Calculated properties

- TaOCl2 [C2/m, no. 12]: r²SCAN+rVV10 bulk elastic modulus 49 GPa
- Ag2HgS2 [P21/c, no. 14]: r2SCAN meta-GGA bulk elastic modulus 45 GPa